Calculated properties

| formula | case | functional | remark | binding energy E_b of the hafnium 4f7/2 level with respect to the vacuum level of the surface without adsorbates (calibrated to one measured line) [eV] |
|---|---|---|---|---|
| bare monoclinic HfO2(001) | surface Hf atom (bonded to 6 O, and to Cl of the adsorbate; 1.2 Å below the adsorbate-free surface's top heavy atom) beside intact adsorbed BCl3, coverage 0.95 per nm² | HSE06 ΔSCF on r2SCAN+rVV10 geometries | its lab check passed, but had no case like this; the surface is metastable, as it has a lower form; its calibration, in a metal, may not carry over; at best metastable, as a reacted form is lower; a bond of the surface opens; less sure for a transition metal in a compound | 22.40 |